formula	space group	case	theory	interstitial hydrogen's donor level below the conduction-band bottom [eV]	defect's acceptor level, above the valence-band top [eV]	defect's deepest level, from the nearer band edge [eV]
sodium iridium chloride Na3IrCl6	P-31c, No. 163	point defect H_i	r2SCAN, against HSE06's band edges	2.36	1.41	1.41